Computed values

## gas-phase reaction [ZrBr4]2 → 2 ZrBr4
PBE0-D3(BJ) results
remark: not checked against measurements
enthalpy change of dissociation at 298 K: 34.6 kJ/mol
entropy of reaction at 298 K and 1 bar: 151 J/(mol K)

## the gas-phase reaction [Mo(OEt)4]2 → 2 Mo(OEt)4
PBE0-D3(BJ) results
remark: not checked against measurements; a ground state's spin is unsure
enthalpy change of dissociation at 298 K: 187.0 kJ/mol
entropy of reaction at 298 K and 1 bar: 241 J/(mol K)

## gas-phase reaction [BeMe2]2 → 2 BeMe2
ωB97M-V//PBE0-D3(BJ) results
remark: not checked against measurements
enthalpy change of dissociation at 298 K: 64.6 kJ/mol
reaction free energy at 298 K and 1 bar: 18 kJ/mol
reaction free energy at 500 K and 1 bar: -13 kJ/mol
reaction free energy at 700 K and 1 bar: -44 kJ/mol

## gas-phase reaction [GaCl2(OiPr)]2 → 2 GaCl2(OiPr)
ωB97M-V//PBE0-D3(BJ) results
remark: not checked against measurements
enthalpy change of dissociation at 298 K: 241.0 kJ/mol
reaction free energy at 298 K and 1 bar: 173 kJ/mol
reaction free energy at 500 K and 1 bar: 125 kJ/mol
reaction free energy at 700 K and 1 bar: 78 kJ/mol